Computed values

We ran PET-OMat-S (machine-learned potential) on MnPd₃Co₃Pt (P4mm) and found that its Voigt–Reuss–Hill shear modulus is 67.31 GPa, its VRH-averaged elastic modulus E is 174.3 GPa, its c11 is 194.8 GPa, its c12 is 119.3 GPa, its c13 is 112.8 GPa and its c33 is 196.5 GPa.